r2SCAN run on In₂SrGeO₆ (#43) finished: density = 5.96 g/cm3, signed distance to the hull of all other phases (positive above) = 48 meV/atom, crystal binding energy relative to isolated atoms = 4.91 eV atom⁻¹
r2SCAN run on PtBa₂SiO₆ (#15) finished: density = 6.59 g/cm3, signed distance to the hull of all other phases (positive above) = 35 meV/atom, crystal binding energy relative to isolated atoms = 5.60 eV atom⁻¹
r2SCAN run on VTiCa₂N₄ (#99) finished: density = 3.72 g/cm3, signed distance to the hull of all other phases (positive above) = 85 meV/atom, crystal binding energy relative to isolated atoms = 5.55 eV atom⁻¹
r2SCAN+U run on Mg2FeInMo2O8 (Imm2) finished: density = 5.47 g/cm3
r2SCAN+rVV10 run on Ru₂CuOI₆ (#2) finished: density = 5.94 g/cm3, signed distance to the hull of all other phases (positive above) = 70 meV/atom, crystal binding energy relative to isolated atoms = 3.16 eV atom⁻¹, N(E_F) = 0.37 per eV per atom
r2SCAN+U run on TiNi₂SiO₆ (#6) finished: density = 4.65 g/cm3, signed distance to the hull of all other phases (positive above) = 26 meV/atom
r2SCAN run on CeScCdH7 (C2/m) finished: density = 5.04 g/cm3, signed distance to the hull of all other phases (positive above) = 96 meV/atom, crystal binding energy relative to isolated atoms = 2.94 eV atom⁻¹
r2SCAN run on Mn₇C (#2) finished: density = 6.59 g/cm3, signed distance to the hull of all other phases (positive above) = 53 meV/atom, crystal binding energy relative to isolated atoms = 3.77 eV atom⁻¹, N(E_F) = 0.50 per eV per atom